First-principles data

- HfO2 (space group Pca21), vacancy of Hf next to a vacancy of O, charge -1, spin 1/2, on the O site with 3 Hf at a mean 2.10 Å, about C1 symmetry, nucleus: O with 3 Hf at 2.03 to 2.14 Å, 2.72 Å from the atom with the most spin: r2SCAN on HSE06 geometries (remark: this charge is never the stable one; the electron may be partly the host's own) nuclear quadrupole coupling constant of ¹⁷O 2.09 MHz, ∫(ρ↑ − ρ↓) dV over the atom's Voronoi cell 0.020 electrons